DFT results

With DFT (r2SCAN), we obtain for La2SeS3 [Imm2] a mean nearest-neighbor distance d_NN(S) of 2.633 Å.
With DFT (r2SCAN), we obtain for Hf₂SrBa₃S₈ [C2, #5] a mean nearest-neighbor distance d_NN(S) of 2.391 Å.
Calculations on Ba2Cu2HfSe3S2 [C2/m] with DFT (r2SCAN) yield a mean nearest-neighbor distance d_NN(S) of 2.323 Å and a mean nearest-neighbor distance d_NN(Se) of 2.445 Å.
Calculations on Ba2Se2S [Cmc21] with DFT (r2SCAN) yield a mean nearest-neighbor distance d_NN(S) of 2.314 Å.